Computed values

r²SCAN+rVV10 run on Mg3Cd4S6Se [Cm], In substituting for Cd (site 1 of 4), 1 in 8 finished: ΔE_sub = 1.18 eV
SevenNet-l3i5 (machine-learned potential) run on tetragonal BaPdN [P42/mmc], point defect C_N, 1/8 substitution finished: ΔE_sub = 1.49 eV
DFT-LDA run on Ag2TeSe4 [Pbam], P substituting for Se (2-fold site), 1 in 16 (remark: doubtful: it includes the strain energy of another functional's geometry) finished: ΔE_sub = 0.11 eV
DFT (PBEsol) run on tetragonal HfZr4Zn5 [P4/mmm], point defect Ti_Hf, 1/4 substitution finished: ΔE_sub = 0.08 eV